We ran HSE on the (100) surface plane of cesium thallium vanadium selenide (Cs₂TlVSe₄) (I4̄2m, no. 121) (12.7 Å thick) and found that its computed smallest direct gap is 2.228 eV. We ran PET-OMat-S (machine-learned potential) on the (001) surface of Ca2NbN3 (C2/c) (10.5 Å film) and found that its surface energy is 1.2 J/m². We ran GGA-PBEsol on a (110) film of TiTaMoIr (about 9 Å thick, with Rh for the outermost Ir) and found that its density of states within about 0.2 eV of the Fermi level is 0.684 states/eV per atom. When the BaSiSe₃ (001) surface (C2/m, no. 12) (5.3 Å thick) is calculated with r²SCAN, the surface energy is 0.2 J/m². We ran TM on a S atom occupying a Te lattice site (site 1 of 3) in a sheet of MoWSeTe₃ (1 of 18 replaced) (remark: doubtful) and found that its electron affinity is 3.9 eV. We ran HSE on the (10-10) surface of CaZnO2 (P3121) (11.0 Å film) and found that its mean distance to the nearest neighbour is 1.978 Å, its distance between the film's outermost nuclei is 9.771 Å and its shortest distance between two atoms is 1.815 Å. When the Nb-Mo-Pt compound NbMoPt₄ (Pmmm, no. 47) is calculated with rSCAN, the density of states within about 0.4 eV of the Fermi level is 0.563 states/eV per atom. We ran LDA on the (100) surface plane of zirconium titanium germanide (Zr₂Ti₃Ge₄) (P2₁/c, no. 14) (13.0 Å thick) and found that its work function is 4.9 eV. We ran SCAN+rVV10 on the (001) surface plane of magnesium iridium germanide (MgIrGe) (P4/nmm, no. 129) (12.3 Å thick) and found that its work function is 3.4 eV. When Li substituting for Cd in CdSe (Fm-3m) (25% Li) is calculated with r²SCAN, the lattice constant a is 5.621 Å, the mean distance from the doped site to its 6 nearest neighbours is 2.810 Å and the change in volume per atom is -3.904 %. When the Al₃B₂P₄As (010) surface (Cm, no. 8) (5.3 Å thick) is calculated with GGA-PBEsol, the work function is 5.3 eV. We ran GGA-PBEsol on a (101̄1)-oriented film of zirconium oxide (Zr₃O₂) (approx. thickness 12 Å, Sn instead of the outermost Zr) and found that its mean distance to the nearest neighbour is 2.177 Å, its height between the outermost atoms is 10.77 Å and its distance from a replaced site to the nearest atom of the rest of the film is 2.295 Å. When the (001) surface plane of La-Ru-Sn compound LaRuSn (C2/m, no. 12) (9.9 Å thick) is calculated with r²SCAN, the surface energy is 0.8 J/m². We ran HSE on a Co atom occupying a Mn lattice site in L12 Pt₃Mn (Pm3̄m, no. 221) (11.1% Co doping) and found that its density of states within about 0.4 eV of the Fermi level is 0.500 states/eV per atom, its spin polarisation near the Fermi level is 6.32 %, its net spin moment of the cell is 44.19 μB and its largest spin moment on one atom is 4.355 μB. We ran GGA-PBEsol on the neutral O interstitial in Pt-Pd-Ag compound Pt₂Pd₉Ag (P4/mmm, no. 123) (24-atom supercell, elemental reference states) and found that its formation energy is 1.3 eV. We ran BLYP on the (101̄0) surface plane of Co-Pd-Sn compound CoPdSn₂ (P3̄m1, no. 164) (6.8 Å thick) and found that its work function is 3.8 eV. When the (100) surface plane of Sc-Mo-Ga compound Sc₂MoGa₅ (I4mm, no. 107) (12.3 Å thick) is calculated with GGA-PBEsol, the density of states within about 0.2 eV of the Fermi level is 0.587 states/eV per atom. We ran r2SCAN+SOC on a neutral Ge vacancy (site 1 of 3) in Pd4PtNiGe3 (P1) (27-atom cell) and found that its density of states within about 0.4 eV of the Fermi level is 0.389 states/eV per atom. We ran GGA-PBEsol on the (101) surface of Zr4In2N (I41/amd) (8.7 Å film) and found that its surface energy is 1.8 J/m². We ran GGA-PBEsol on the Mo-Pd compound Mo₂Pd₃ (I4/mmm, no. 139) (remark: without LO-TO splitting) and found that its highest zone-center phonon is 238 cm⁻¹. We ran r2SCAN+SOC on the ordered Zr₀.₅Ti₀.₅Sb (100) surface (P2₁, no. 4) (11.0 Å thick) and found that its density of states within about 0.2 eV of the Fermi level is 0.594 states/eV per atom. We ran HSE on Ta4FeRh (P4/mcc) and found that its density of states within about 0.4 eV of the Fermi level is 0.653 states/eV per atom. We ran r2SCAN+D3(BJ)-ATM+SOC on the (100) surface plane of La-Ti-Rh compound LaTi₂Rh₂ (I4/mmm, no. 139) (4.3 Å thick) (remark: doubtful) and found that its density of states within about 0.2 eV of the Fermi level is 1.315 states/eV per atom. We ran DSH on cesium potassium gold antimonide (CsK₃Au₂Sb₂) (Pm, no. 6) and found that its computed widest gap near the Fermi level is 1.734 eV and its computed gap between filled and empty levels is 1.734 eV. When the (11-20) surface of MgCuAs (P3m1) (8.2 Å film) is calculated with GGA-PBEsol, the electron affinity is 3.9 eV. When cesium telluride (Cs₂Te₃) (Immm, no. 71) is calculated with HSE, the computed band gap is 1.3 eV. We ran GGA-PBEsol on the (110) surface of YbPtSb (F-43m) (11.5 Å film) and found that its work function is 3.7 eV. We ran r2SCAN+D3(BJ) on the (101̄0) surface plane of strontium calcium germanide (SrCaGe) (P6̄2m, no. 189) (13.9 Å thick) (remark: doubtful) and found that its work function is 2.2 eV. We ran GGA-PBEsol on the pyrite-type SiN₂ (110) surface (9.4 Å thick) and found that its electron affinity is 5.0 eV. When the (110) surface plane of gallium tin antimonide (GaSn₂Sb) (I4̄2d, no. 122) (11.2 Å thick) is calculated with optB88-vdW, the computed band gap is 0.0 eV. We ran N12 on the ordered Ta₀.₂Nb₀.₈Mn (101) surface (P4/mmm, no. 123) (8.9 Å thick) and found that its work function is 3.5 eV. When the (110) surface plane of Ta-Pt compound TaPt (P4/nmm, no. 129) (9.4 Å thick) is calculated with GGA-PBEsol, the density of states within about 0.2 eV of the Fermi level is 0.783 states/eV per atom.